Crystal; Symmetry; Case; Functional; Remark; Work function [eV]; measured
protactinium diantimonide (PaSb2); P4/nmm; (100) slab, 6.4 Å slab; DFT-r2SCAN; -; 3.95; -
GeO2; I41/amd; (001) surface, 4.6 Å film; PBE+D3; -; 6.79; GeO2 (rutile, P42/mnm): work function = 5.5 eV
NiCu5(100) surface; C2/m; 11.4 Å slab; DFT (LDA); -; 4.85; -
Pd4Au3Ag2In3; Imm2; (010) surface, 6.3 Å film; DFT-PBE; -; 4.40; -
cobalt (Co); -; (111) film, t ≈ 8 Å, outermost Co atoms replaced with Ag; DFT-PBEsol; doubtful; 4.97; -
WGe2; I4/mmm; (110) surface, 4.7 Å film; DFT-PBEsol; -; 4.61; -
CaF2-type platinum dialuminide(111) surface; -; 17.0 Å slab; DFT-PBE; -; 4.21; -
Pd2HgCoO4(100) surface; C2/m; 11.8 Å slab; DFT (LDA); -; 4.48; -